| crystal | case | method | remark | calculated centroid of the second-lowest in-gap impurity band, measured from the valence band maximum [eV] | calculated second-lowest in-gap impurity band bottom above the VBM [eV] | calculated top of the second-lowest impurity band in the band gap, measured from the valence band maximum [eV] | fractional occupancy of the second-lowest impurity band within the band gap [%] | share on Ge of the second-lowest impurity band in the gap [%] | Ge neighbor projection of the second-lowest in-gap impurity band [%] |
|---|---|---|---|---|---|---|---|---|---|
| MgZnO₂(Pmc21):Ge_Zn 6.25%, 1.3×10²¹ cm⁻³ | ordered (non-random) alloy, ordered array of neutral dopants, undoped-host r2SCAN cell, site point group Cs, SOC off | LAK on r²SCAN geometries | not checked against measurements; another form is close in energy, and other methods may prefer it | 1.59 | 1.43 | 1.63 | 100 | 26 | 50 |